Simulation summary

* tetragonal TiPtAl5 [P4/mmm, #123]: LDA near-Fermi-level density of states (DOS, window half-width ≈ 0.4 eV) 0.503 states/eV per atom
* HfGeN2O [Cm], C substituting for N (next to 2 Ge and 1 Hf), 1 in 14: r2SCAN (remark: doubtful: two programs disagree under PBEsol) largest on-site spin moment 0.552 μ_B
* orthorhombic HfTiS4 [Imma, #74]: PBEsol volume 20.4 Å3/atom
* Rh6CoPt2, film with its surfaces parallel to the (100) planes, ~11 Å thick, indexed on the ordered crystal's axes, outermost Rh replaced by Cu: HSE06 net magnetic moment μ 0.72 Bohr magnetons per atom
* tetragonal HfRhNi2 [P4/mmm, #123], V_Hf^× center, relative to the pure elements, supercell of 32 atoms: PBEsol defect formation enthalpy ΔHf 5.46 eV
* monoclinic Pt5PdGe2Si [Cm, #8], V_Pt^× center (site 2 of 3), periodic cell with 27 atoms: r2SCAN average nearest-neighbor outward relaxation at the defect site -0.079 Å, largest displacement of a host atom 0.340 Å
* MnS2O6F2 [P-3], neutral Cu interstitial, 33-atom cell, from the pure elements: GAM (remark: doubtful: it includes the strain energy of another functional's geometry) defect formation enthalpy ΔHf 2.32 eV
* tetragonal Hf5AlPb2 (1 0 1) surface [I4/mcm, #140], film 7.4 angstroms in thickness: PET-MAD-S 1.6 (machine-learned potential) surface energy per unit area 1.70 J/m2